First-principles data

Formula; System; Method; Remark; Result
a-In–Ga–Zn–O with cation ratio In:Ga:Zn = 1:3:2; "Zn atom (bonded to 4 O; 3.82 Å from the defect) at interstitial H (charge -1; as a hydroxyl; nearest metals Ga at 2.3 Å, Zn at 2.5 Å, Zn at 3.0 Å, In at 3.2 Å and Zn at 3.4 Å)"; r²SCAN; "such values missed their lab check; a learned potential made the glass; metals trap two of the electrons, and in HSE06 such forms are almost never as stable as charge +1"; "C_Q (e²qQ/h) of ⁶⁷Zn -17.2 MHz; asymmetry parameter η of the electric field gradient tensor 0.62"
low-density non-crystalline InGaZnO4 (mass density 5.24 g/cm³); "Zn atom (bonded to 4 O; 2.46 Å from the defect) at an O vacancy with one H 4.2 Å away (charge -1; as H on metal; the missing O was bonded to 2 In and 1 Zn; the metals nearest to the vacant site are In at 1.6 Å, In at 1.8 Å, Zn at 2.2 Å, Zn at 2.6 Å and In at 3.4 Å)"; LAK on r²SCAN geometries; "such values missed their lab check; a learned potential made the glass; metals trap two of the electrons, and in HSE06 such forms are almost never as stable as charge +1"; C_Q (e²qQ/h) of ⁶⁷Zn 20.7 MHz
amorphous Ga-Zn oxide (Ga:Zn = 1:2); "Zn atom (bonded to 4 O; 3.01 Å from the defect) at interstitial H (charge -1; as H on metal; nearest metals Zn at 1.6 Å, Ga at 2.9 Å, Zn at 3.0 Å, Zn at 3.2 Å and Ga at 3.4 Å)"; LAK on r²SCAN geometries; "such values missed their lab check; a learned potential made the glass; usually not the lowest form at this charge; the sign means little, as η is near 1"; C_Q (e²qQ/h) of ⁶⁷Zn -24.2 MHz
a-In–Ga–Zn–O with cation ratio In:Ga:Zn = 2:1:3; Zn atom (bonded to 4 O at 1.90 to 2.00 Å), undefected host, quenched structure no. 6; HSE06 on r²SCAN geometries; "such values missed their lab check; a learned potential made the glass"; C_Q (e²qQ/h) of ⁶⁷Zn -20.1 MHz
a-In–Ga–Zn–O with cation ratio In:Ga:Zn = 5:1:6; "Zn atom (bonded to 3 O; to 4 O without the defect; 1.95 Å from the defect) at an O vacancy (charge 0; the missing O was bonded to 1 In and 3 Zn; nearest metals In at 1.8 Å, Zn at 1.9 Å, Zn at 2.1 Å, Zn at 2.7 Å and Zn at 3.7 Å)"; LAK on r²SCAN geometries; "such values missed their lab check; a learned potential made the glass"; C_Q (e²qQ/h) of ⁶⁷Zn 23.9 MHz
a-GaZnO (Ga:Zn = 1:5); "Zn atom (bonded to 4 O; to 3 O without the defect; 2.54 Å from the defect) at interstitial H (charge +1; as a hydroxyl; nearest metals Zn at 2.4 Å, Zn at 2.5 Å, Zn at 2.6 Å, Zn at 2.6 Å and Ga at 2.8 Å)"; r²SCAN; "such values missed their lab check; a learned potential made the glass"; "C_Q (e²qQ/h) of ⁶⁷Zn 27.6 MHz; asymmetry parameter η of the electric field gradient tensor 0.53"
amorphous In-Zn oxide (In:Zn = 1:5); Zn atom (bonded to 4 O at 1.94 to 2.02 Å) (the higher in coupling of 2 such), defect-free, quenched sample 4; HSE06 on r²SCAN geometries; "such values missed their lab check; a learned potential made the glass; the sign means little, as η is near 1"; C_Q (e²qQ/h) of ⁶⁷Zn 22.2 MHz
a-In–Ga–Zn–O with cation ratio In:Ga:Zn = 1:1:4; "Zn atom (neighbours O at 1.91, 2.04 and 2.16 Å; H at 1.65 Å; nearest metal Zn at 2.76 Å; 1.65 Å from the defect) at an O vacancy with one H 2.1 Å away (charge -1; as H on metal; the missing O was bonded to 1 Ga and 2 Zn; the metals nearest to the vacant site are Ga at 1.5 Å, Zn at 1.6 Å, Zn at 1.9 Å, Ga at 3.3 Å and Zn at 3.4 Å)"; HSE06 on r²SCAN geometries; "such values missed their lab check; a learned potential made the glass; it may ionize in a larger cell; metals trap two of the electrons, and in HSE06 such forms are almost never as stable as charge +1"; "C_Q (e²qQ/h) of ⁶⁷Zn 30.0 MHz; asymmetry parameter η of the electric field gradient tensor 0.35"
a-In–Ga–Zn–O with cation ratio In:Ga:Zn = 1:2:1; "Zn atom (bonded to 4 O; 3.25 Å from the defect) at an O vacancy (charge +2; the missing O was bonded to 1 In and 2 Ga; nearest metals Ga at 2.0 Å, In at 2.4 Å, Ga at 3.0 Å, Ga at 3.1 Å and Ga at 3.2 Å)"; HSE06 on r²SCAN geometries; "such values missed their lab check; a learned potential made the glass"; C_Q (e²qQ/h) of ⁶⁷Zn -36.5 MHz
a-In–Ga–Zn–O with cation ratio In:Ga:Zn = 3:1:2; "Zn atom (bonded to 5 O; 3.49 Å from the defect) at an O vacancy (charge 0; the missing O was bonded to 3 In; nearest metals In at 1.9 Å, In at 1.9 Å, In at 2.3 Å, Zn at 3.5 Å and Zn at 3.5 Å)"; HSE06 on r²SCAN geometries; "such values missed their lab check; a learned potential made the glass; the sign means little, as η is near 1"; C_Q (e²qQ/h) of ⁶⁷Zn 7.0 MHz
a-In–Ga–Zn–O with cation ratio In:Ga:Zn = 2:1:2; Zn atom (bonded to 4 O at 1.93 to 2.03 Å) (the lower in coupling of 2 such), undefected host, quenched structure no. 6; r²SCAN; "such values missed their lab check; a learned potential made the glass"; "C_Q (e²qQ/h) of ⁶⁷Zn -15.8 MHz; asymmetry parameter η of the electric field gradient tensor 0.38"
a-InZnO (In:Zn = 1:1); "Zn atom (bonded to 4 O; 2.49 Å from the defect) at interstitial H (charge +1; as a hydroxyl; nearest metals Zn at 2.5 Å, Zn at 2.5 Å, Zn at 2.5 Å, In at 2.7 Å and In at 2.8 Å)"; LAK on r²SCAN geometries; "such values missed their lab check; a learned potential made the glass; includes a lasting rearrangement of the glass"; C_Q (e²qQ/h) of ⁶⁷Zn 13.8 MHz
a-InZnO (In:Zn = 1:3); "Zn atom (bonded to 4 O; 3.12 Å from the defect) at interstitial H (charge -1; as a hydroxyl; nearest metals Zn at 2.5 Å, Zn at 2.6 Å, Zn at 2.7 Å, Zn at 2.7 Å and In at 2.9 Å)"; r²SCAN; "such values missed their lab check; a learned potential made the glass; it may ionize in a larger cell; metals trap two of the electrons, and in HSE06 such forms are almost never as stable as charge +1; includes a lasting rearrangement of the glass"; "C_Q (e²qQ/h) of ⁶⁷Zn 24.1 MHz; asymmetry parameter η of the electric field gradient tensor 0.59"
a-GaZnO (Ga:Zn = 1:1); Zn atom (bonded to 4 O at 1.88 to 2.21 Å), undefected host, quenched structure no. 3; r²SCAN; "such values missed their lab check; a learned potential made the glass"; "C_Q (e²qQ/h) of ⁶⁷Zn -38.0 MHz; asymmetry parameter η of the electric field gradient tensor 0.58"
a-InZnO (In:Zn = 1:2); "Zn atom (bonded to 4 O; 2.28 Å from the defect) at interstitial H (charge -1; as H on metal; nearest metals Zn at 1.6 Å, In at 1.8 Å, Zn at 2.3 Å, Zn at 3.3 Å and In at 3.4 Å)"; HSE06 on r²SCAN geometries; "such values missed their lab check; a learned potential made the glass; usually not the lowest form at this charge"; C_Q (e²qQ/h) of ⁶⁷Zn -17.5 MHz
a-In–Ga–Zn–O with cation ratio In:Ga:Zn = 1:3:6; "Zn atom (bonded to 4 O; 2.34 Å from the defect) at an O vacancy holding one H (charge -1; as H on metal; the missing O was bonded to 1 In, 1 Ga and 2 Zn; nearest metals Zn at 1.5 Å, Ga at 1.7 Å, Zn at 2.0 Å, In at 2.6 Å and Ga at 3.5 Å)"; HSE06 on r²SCAN geometries; "such values missed their lab check; a learned potential made the glass; metals trap two of the electrons, and in HSE06 such forms are almost never as stable as charge +1"; C_Q (e²qQ/h) of ⁶⁷Zn -22.9 MHz
a-GaZnO (Ga:Zn = 2:1); "Zn atom (bonded to 5 O; to 4 O without the defect; 3.34 Å from the defect) at an O vacancy with one H 3.6 Å away (charge -1; as H on metal; the missing O was bonded to 2 Ga and 1 Zn; the metals nearest to the vacant site are Ga at 1.5 Å, Ga at 1.6 Å, Zn at 2.1 Å, Ga at 3.2 Å and Ga at 3.2 Å)"; HSE06 on r²SCAN geometries; "such values missed their lab check; a learned potential made the glass; metals trap two of the electrons; includes a lasting rearrangement of the glass; the sign means little, as η is near 1"; C_Q (e²qQ/h) of ⁶⁷Zn -16.3 MHz
a-In–Ga–Zn–O with cation ratio In:Ga:Zn = 10:1:1; "Zn atom (bonded to 4 O; to 5 O without the defect; 2.41 Å from the defect) at an O vacancy with one H 2.1 Å away (charge -1; as H on metal; the missing O was bonded to 3 In and 1 Zn; the metals nearest to the vacant site are In at 1.6 Å, In at 1.8 Å, Zn at 2.4 Å, In at 2.8 Å and In at 3.5 Å)"; LAK on r²SCAN geometries; "such values missed their lab check; a learned potential made the glass; it may ionize in a larger cell; metals trap two of the electrons, and in HSE06 such forms are almost never as stable as charge +1"; C_Q (e²qQ/h) of ⁶⁷Zn 25.2 MHz
amorphous In-Ga-Zn oxide (In:Ga:Zn = 3:1:1); "Zn atom (bonded to 4 O; to 5 O without the defect; 2.53 Å from the defect) at an O vacancy with one H 3.4 Å away (charge -1; as H on metal; the missing O was bonded to 2 In, 1 Ga and 1 Zn; the metals nearest to the vacant site are In at 1.9 Å, In at 1.9 Å, In at 2.5 Å, Zn at 2.5 Å and Ga at 3.3 Å)"; r²SCAN; "such values missed their lab check; a learned potential made the glass; metals trap two of the electrons, and in HSE06 such forms are almost never as stable as charge +1"; "C_Q (e²qQ/h) of ⁶⁷Zn 33.7 MHz; asymmetry parameter η of the electric field gradient tensor 0.37"